Calculated properties

CH3CHCHCCH adsorbed on Mo(321) was studied in detailed balance with unit sticking on r2SCAN+rVV10//rev-vdW-DF2 (remark: the same calculation in rev-vdW-DF2 missed its lab check on binding energies), where its lg(k_des/s⁻¹) at T = 200 °C equals -34.5, its lg(k_des/s⁻¹) at T = 300 °C equals -25.0 and its lg(k_des/s⁻¹) at T = 400 °C equals -18.4.

HCHO adsorbed on Si-terminated Mo3Si(110) was studied in detailed balance with unit sticking on optB88-vdW//rev-vdW-DF2 (remark: the same calculation in rev-vdW-DF2 missed its lab check on binding energies), where its lg(k_des/s⁻¹) at T = 200 °C equals 4.0, its lg(k_des/s⁻¹) at T = 300 °C equals 6.3 and its lg(k_des/s⁻¹) at T = 400 °C equals 7.8.

Hacac adsorbed on Al-terminated RuAl(100) (Hacac: acetylacetone (enol)) was studied in detailed balance with unit sticking on RPBE//rev-vdW-DF2 (remark: the same calculation in rev-vdW-DF2 missed its lab check on binding energies; some starts fell apart, so it may be short-lived), where its lg(k_des/s⁻¹) at T = 200 °C equals 5.9, its lg(k_des/s⁻¹) at T = 300 °C equals 8.3 and its lg(k_des/s⁻¹) at T = 400 °C equals 9.9.

TaI₅ adsorbed on the Al-terminated Al₃Ta(110) surface was studied in detailed balance with unit sticking on optB88-vdW//rev-vdW-DF2 (remark: the same calculation in rev-vdW-DF2 missed its lab check on binding energies; some starts fell apart, so it may be short-lived), where its lg(k_des/s⁻¹) at T = 200 °C equals -9.8, its lg(k_des/s⁻¹) at T = 300 °C equals -5.0 and its lg(k_des/s⁻¹) at T = 400 °C equals -1.7.

HCHO(ads) on Ir(211) was studied in detailed balance with unit sticking on RPBE//rev-vdW-DF2 (remark: the same calculation in rev-vdW-DF2 missed its lab check on binding energies), where its lg(k_des/s⁻¹) at T = 200 °C equals 5.0, its lg(k_des/s⁻¹) at T = 300 °C equals 7.1 and its lg(k_des/s⁻¹) at T = 400 °C equals 8.5.

Within detailed balance with unit sticking on rev-vdW-DF2, CH4 adsorbed on Si/Ti-terminated C54-TiSi2(131) (axes a < b < c) (remark: this method missed its lab check on binding energies) is found to have a lg(k_des/s⁻¹) at T = 200 °C of 9.9, a lg(k_des/s⁻¹) at T = 300 °C of 10.6 and a lg(k_des/s⁻¹) at T = 400 °C of 11.0.

Within detailed balance with unit sticking on optB88-vdW//rev-vdW-DF2, CH₂NH* on Co/Si-terminated CoSi(100) (remark: the same calculation in rev-vdW-DF2 missed its lab check on binding energies) is found to have a lg(k_des/s⁻¹) at T = 200 °C of -1.6, a lg(k_des/s⁻¹) at T = 300 °C of 1.8 and a lg(k_des/s⁻¹) at T = 400 °C of 4.1.

Within detailed balance with unit sticking on RPBE//rev-vdW-DF2, a SiH₂F₂ surface species on tetragonal MoSi₂(110) with Mo and Si in the outermost layer (remark: the same calculation in rev-vdW-DF2 missed its lab check on binding energies) is found to have a lg(k_des/s⁻¹) at T = 200 °C of 10.6, a lg(k_des/s⁻¹) at T = 300 °C of 11.6 and a lg(k_des/s⁻¹) at T = 400 °C of 12.3.

Si-terminated HfSi(210) (lattice constants b < c < a) with adsorbed Si₃H₈ was studied in detailed balance with unit sticking on r2SCAN+rVV10//rev-vdW-DF2 (remark: the same calculation in rev-vdW-DF2 missed its lab check on binding energies; an adsorbate has partly split), where its lg(k_des/s⁻¹) at T = 200 °C equals -8.3, its lg(k_des/s⁻¹) at T = 300 °C equals -3.4 and its lg(k_des/s⁻¹) at T = 400 °C equals 0.0.

Within detailed balance with unit sticking on rev-vdW-DF2, CH₃CH₂CH₃ on CsCl-type RuSi(110) terminated by both Ru and Si (remark: this method missed its lab check on binding energies) is found to have a lg(k_des/s⁻¹) at T = 200 °C of 11.6, a lg(k_des/s⁻¹) at T = 300 °C of 12.2 and a lg(k_des/s⁻¹) at T = 400 °C of 12.6.

CH3NCH2 adsorbed on Ni/Si-terminated NiSi(010) (axes b < a < c) was studied in detailed balance with unit sticking on rev-vdW-DF2 (remark: this method missed its lab check on binding energies), where its lg(k_des/s⁻¹) at T = 200 °C equals -7.0, its lg(k_des/s⁻¹) at T = 300 °C equals -2.6 and its lg(k_des/s⁻¹) at T = 400 °C equals 0.4.

Within detailed balance with unit sticking on r2SCAN+rVV10//rev-vdW-DF2, AlBr2Cl adsorbed on Al-terminated Al3Ti(110) (remark: the same calculation in rev-vdW-DF2 missed its lab check on binding energies) is found to have a lg(k_des/s⁻¹) at T = 200 °C of -5.9, a lg(k_des/s⁻¹) at T = 300 °C of -1.9 and a lg(k_des/s⁻¹) at T = 400 °C of 0.8.

Within detailed balance with unit sticking on optB88-vdW//rev-vdW-DF2, CH3CHO adsorbed on Rh(111) (remark: the same calculation in rev-vdW-DF2 missed its lab check on binding energies; some starts fell apart, so it may be short-lived) is found to have a lg(k_des/s⁻¹) at T = 200 °C of 7.8, a lg(k_des/s⁻¹) at T = 300 °C of 9.5 and a lg(k_des/s⁻¹) at T = 400 °C of 10.7.

Within detailed balance with unit sticking on rev-vdW-DF2, CH₂NCCH(ads) on Ru(10-11) (remark: this method missed its lab check on binding energies) is found to have a lg(k_des/s⁻¹) at T = 200 °C of -29.3, a lg(k_des/s⁻¹) at T = 300 °C of -20.8 and a lg(k_des/s⁻¹) at T = 400 °C of -14.9.

Within detailed balance with unit sticking on rev-vdW-DF2, CO* on ScSi(010) (Sc/Si termination, cell with c < a < b) (remark: this method missed its lab check on binding energies; the program warned about an electronic state) is found to have a lg(k_des/s⁻¹) at T = 200 °C of -1.0, a lg(k_des/s⁻¹) at T = 300 °C of 1.9 and a lg(k_des/s⁻¹) at T = 400 °C of 4.0.

Within detailed balance with unit sticking on rev-vdW-DF2, SiCl(CH3)3 adsorbed on W(110) (remark: this method missed its lab check on binding energies) is found to have a lg(k_des/s⁻¹) at T = 200 °C of 9.3, a lg(k_des/s⁻¹) at T = 300 °C of 10.4 and a lg(k_des/s⁻¹) at T = 400 °C of 11.1.